[GGA-PBEsol] Sc₃Cu₂Zn (P4/mmm), Al atom occupying a Zn lattice site (Al_Zn), 1 of 4 replaced: substitution energy E_sub = -0.17 eV
[r2SCAN+rVV10] Ag2Cu3 (P4/nmm), Mg substituting for Ag (13-fold site), 1 in 16: substitution energy E_sub = -0.47 eV
[r²SCAN] K2NiF4-type C2S, Sn atom occupying a Si lattice site (Sn_Si), 1 of 9 replaced: substitution energy E_sub = 4.73 eV
[GGA-PBEsol] Ba₂AgO₃ (Immm), N atom occupying an O lattice site (N_O) (next to 2 Ag), 1 of 15 replaced: substitution energy E_sub = 4.08 eV
[DFT-LDA] MgBeSn₂P₄ (I4̄), In atom occupying a Mg lattice site (In_Mg), 1 of 4 replaced (remark: doubtful: it includes the strain energy of another functional's geometry): substitution energy E_sub = 1.17 eV
[GGA-PBEsol] NaBiZr₂O₆ (R3), S atom occupying an O lattice site (S_O) (4-fold site), 1 of 18 replaced: substitution energy E_sub = 2.84 eV
[GGA-PBEsol] Hf₄Co₇Ge₆ (Im3̄m), Ir atom occupying a Co lattice site (Ir_Co) (6-fold site), 1 of 14 replaced: substitution energy E_sub = -0.62 eV
[GGA-PBEsol] MgPbSe₂ (C2/m), Br atom occupying a Se lattice site (Br_Se) (next to 3 Mg and 3 Pb), 1 of 16 replaced (remark: doubtful: it relaxed to a cell whose proportions differ from the given one's by over 8%): substitution energy E_sub = 0.14 eV